DFT results

Q: What does GGA-PBEsol give for P randomly substituted for Cu in Cu (space group Fm-3m, no. 225) (5.8 defects per 100 lattice sites)?
A: The typical distance from P to the nearest P is 3.40 Å, the typical distance from P to the nearest Cu is 2.42 Å and the typical distance from Cu to the nearest Cu is 2.50 Å.

Task: estimate the GGA-PBEsol result for Ir80P20 with an amorphous structure (generated by melt quenching) (remark: a learned potential made the glass).
Answer: typical distance from P to the nearest P 3.21 Å, typical distance from P to the nearest Ir 2.27 Å and typical distance from Ir to the nearest Ir 2.61 Å